Calculated properties

Formula  System  Functional  Product-state bond length of the newly formed Zr–Ge bond [Å]
H-saturated Ge(100)-(2×1) dimer surface, one H per dimer atom  reaction Ge-H* + ZrCl4 → Ge-ZrCl3* + HCl (ligand exchange on a hydrogen-ended surface), 1.28 nm² cell  r²SCAN+rVV10  2.67